DFT results

## In2BiTe3 (Immm, No. 71)
DFT-r2SCAN results
magnetic moment per atom: 0.00 μ_B/atom